DFT results

We ran PBEsol ΔSCF on r2SCAN+rVV10 geometries on a surface Zn atom (bonded to 3 O, and to N of the adsorbate; 1.1 Å below the adsorbate-free surface's top heavy atom) beside the adsorbed product of the step O-Sn(iPr)(NMe2)2* + H2O → O-Sn(iPr)(NMe2)(OH)* + HNMe2 (earlier: Sn(iPr)(NMe2)3 binds at O-H and loses NMe2 as HNMe2) on hydroxylated wurtzite ZnO(0001), with 5.6 bridging OH per nm² (coverage 0.92 per nm²) (remark: its lab check passed, but had no case like this; the slab has an unscreened polarization field; the slab's own field lowers the top's lines by roughly 0.2 eV against the substrate's; the product may have lower forms) and found that its Zn 2p3/2 core-level shift with respect to the substrate line is 0.21 eV.